formula; space group; case; functional; remark; binding energy of a single interstitial Li atom [eV]; insertion voltage V_ins (one Li atom added) [V]
CaCrO4; I41/amd; interstitial Li; r²SCAN; may include the filling of a band; 2.08; 2.08